First-principles data

Zr4CN3 [P4/mmm, tetragonal]
functional: rVV10
remark: doubtful: it includes the strain energy of another functional's geometry
energy of formation: -1.60 eV per atom

PdPtGe [P6_3mc, hexagonal], (10-10) facet, t_film = 10.6 Å
functional: PBEsol
calculated band gap: 0.00 eV

Ba2AgSbO6 [I4/m, tetragonal], neutral O vacancy (5-fold site), 50-atom supercell, referenced to the pure elements
functional: PBEsol
defect formation energy: 1.43 eV

WRh3Al2, slab cut parallel to the (101) plane, film thickness ca. 11 Å, Miller indices {301} referred to the underlying tetragonal lattice
functional: HSE06
work function: 3.96 eV

Zr4Pt2Pd2Al3Ga [Imm2]
functional: HSE06
remark: doubtful: it includes the strain energy of another functional's geometry
energy of formation: -0.96 eV per atom

Nb3Au2 [I4/mmm, tetragonal], As substitutional on Au, substituted fraction x = 1/10
functional: SCAN
density of states within about 0.4 eV of the Fermi level: 0.570 states/eV per atom

Ti2ZrMoSe6S2 [C2]
functional: r²SCAN+rVV10
volume: 22.1 Å³ per atom

Ba2Sr2SnS5 [Cm, monoclinic]
functional: ωB97X
remark: doubtful: it includes the strain energy of another functional's geometry
energy of mixing from Sr4SnS5 and Ba4SnS5 in the I4/m structure: 5.043 meV/atom